Simulation summary

Mo(CH2CHCH2)Cp(CO)2 adsorbed on Mo(110) precovered with 1.7 CH2CHCH2 per nm² (surface cell area 1.75 nm²) was studied in rev-vdW-DF2 (remark: an adsorbed state may be short-lived), where its shortest Mo-Mo bond length at the adsorbate/surface interface equals 2.65 Å, its smallest bond length between C of the adsorbate and Mo of the surface equals 2.14 Å, its smallest bond length between H of the adsorbate and Mo of the surface equals 2.08 Å, its smallest bond length between O of the adsorbate and Mo of the surface equals 2.10 Å, its d_C–H of the adsorbed species equals 1.14 Å and its longest Mo–C bond in the adsorbed species equals 2.48 Å.